Simulation summary

According to HSE06 ΔSCF on r2SCAN+rVV10 geometries, a Ru atom (in O3Ru; bonded to 3 O, and to Si of the surface) of reacted RuO4 (split into O2Ru (on Si) and 2 × O (on Si)) on Si(100)-2×1 surface saturated with H–Si–Si–OH dimers, all oriented the same way within a row (areal coverage of 0.85 per square nanometer) (remark: not checked against measurements; other products may be lower; less sure, as electrons probably drifted into a level that the hole pulls down; less sure for a transition metal in a compound) has a Ru 3d5/2 core-level shift with respect to Ru bound to 4 O atoms in gaseous RuO4 of -12.40 eV.
According to r2SCAN+rVV10, rutile TiO2 ((100) film at 0% biaxial strain, space group P42/mnm) (remark: not checked against measurements) has a strain energy with respect to the stress-free structure of 0.0 meV per formula unit and an average in-plane stress (tensile positive) of 0.0 GPa.
According to r2SCAN, a Ga atom (with a share of the trapped electrons; neighbours O at 1.86, 1.92 and 1.94 Å; nearest metal Ga at 2.41 Å; 2.48 Å from the defect) at interstitial H (charge -1; as a hydroxyl; nearest metals Ga at 2.5 Å, Ga at 2.6 Å, Ga at 2.6 Å, Ga at 2.7 Å and Ga at 3.0 Å) in amorphous Ga2O3 (remark: such values missed their lab check; a learned potential made the glass; metals trap two of the electrons, and in HSE06 such forms are almost never as stable as charge +1; the sign means little, as η is near 1) has a ⁷¹Ga quadrupole coupling constant (C_Q) of 29.1 MHz and a quadrupole asymmetry parameter η of 0.87.
At the ωB97X-D3(BJ) level, gaseous TiH⁻ (triplet, anion of: titanium monohydride) shows a net Hirshfeld charge on the Ti atom of -0.70 e, a net Hirshfeld charge on the H atom of -0.29 e, a Hirshfeld spin on Ti of 2.00 and a Hirshfeld spin on H of 0.00.